Simulation summary

B20 cobalt monosilicide | SevenNet-l3i5 (machine-learned potential) | V/N: 10.9 Å^3/atom
InScO3 (space group P3m1) | DFT-PBEsol | stiffness matrix element C33: 170.8 GPa | stiffness matrix element C44: 73.69 GPa | Poisson's ratio (Hill): 0.377 | speed of sound (longitudinal, polycrystalline): 5.925 km s⁻¹ | polycrystalline transverse sound velocity: 2.636 km s⁻¹ | Debye temperature from elastic wave velocities: 389.9 K
Y2CdSe4 (space group Fd-3m), at 0.5 GPa | DFT (LDA) | m_e*: 0.13 m0
KI (potassium iodide) (space group P6_3/mmc), under 1 GPa pressure | PET-MAD-S 1.6 (machine-learned potential) | bulk modulus B_0: 17 GPa [observed: KI (Fm-3m) at ambient pressure: bulk modulus 12 GPa (298 K)]
1T-HfSe2 (space group P-3m1), -1.5% biaxial strain in the (0001) plane | MACE-MPA-0+D3(BJ) (machine-learned potential) (remark: without LO-TO splitting) | highest optical phonon frequency at Γ: 220 cm⁻¹
Ho2CrNi2Si5 (space group Ibam) | DFT-PBE | enthalpy of formation: -0.69 eV atom⁻¹
AlBP2 (space group P3m1) | DFT-PBEsol (remark: doubtful) | ε_∞ (isotropic average): 9.923 | polarization-averaged long-wavelength refractive index: 3.150
ZnMgFeH6 (space group F-43m) | DFT-PBE | V/N: 7.0 Å^3/atom